Simulation summary

amorphous oxide with a metal composition of In:Ga:Zn = 1:4:1, O atom (bonded to 1 In, 2 Ga and 1 Zn; 2.54 Å from the defect) at interstitial H (charge -1; as H on metal; nearest metals Ga at 1.6 Å, Ga at 1.6 Å, Ga at 2.5 Å, Ga at 3.1 Å and Ga at 3.3 Å) | LAK on r²SCAN geometries (remark: such values missed their lab check; a learned potential made the glass; usually not the lowest form at this charge; includes a lasting rearrangement of the glass) | ¹⁷O C_Q: -2.65 MHz